First-principles data

r²SCAN gives a Cl interstitial (Cl_i) in CaF2 (Fm-3m) (remark: the guest may have taken a host atom's site) a nearest-neighbour Cl–F distance, charge state +3 of 1.80 Å.